Calculated properties

[r2SCAN with semicore states] amorphous InGaZnO₄ with a low mass density of 5.24 g cm⁻³, O atom (bonded to 2 In and 2 Zn at 1.95 to 2.26 Å), pristine structure from quench run 8 (remark: such values missed their lab check; a learned potential made the glass): C_Q(¹⁷O) = -1.50 MHz
[r²SCAN] amorphous In-Zn oxide (In:Zn = 1:3), O atom (bonded to 2 In and 2 Zn; 3.21 Å from the defect) at an O vacancy holding one H (charge +1; as H on metal; the missing O was bonded to 4 Zn; nearest metals Zn at 1.7 Å, Zn at 2.0 Å, Zn at 2.4 Å, Zn at 2.6 Å and Zn at 3.4 Å) (remark: such values missed their lab check; a learned potential made the glass; includes a lasting rearrangement of the glass): C_Q(¹⁷O) = 1.97 MHz, EFG asymmetry parameter η = 0.62
[r²SCAN] amorphous 4:1:1 indium-gallium-zinc oxide, O atom (bonded to 2 In, 1 Ga and 1 Zn; to 3 In and 1 Zn without the defect; 1.79 Å from the defect) at interstitial H (charge -1; as a hydroxyl; nearest metals In at 2.4 Å, Zn at 2.5 Å, In at 2.5 Å, In at 2.8 Å and In at 2.9 Å) (remark: such values missed their lab check; a learned potential made the glass; metals trap two of the electrons, and in HSE06 such forms are almost never as stable as charge +1; includes a lasting rearrangement of the glass): C_Q(¹⁷O) = -1.46 MHz, EFG asymmetry parameter η = 0.49
[HSE06 on r2SCAN geometries] amorphous 3:1:2 indium-gallium-zinc oxide, O atom (neighbours Zn at 2.04 Å (which has 4 O), In at 2.07 Å (6 O), In at 2.24 Å (5 O), In at 2.29 Å (5 O); 2.71 Å from the defect) at an O vacancy (charge 0; the missing O was bonded to 3 In; nearest metals In at 1.3 Å, In at 1.9 Å, In at 2.6 Å, In at 3.6 Å and Zn at 3.8 Å) (remark: such values missed their lab check; a learned potential made the glass): C_Q(¹⁷O) = -2.69 MHz, EFG asymmetry parameter η = 0.54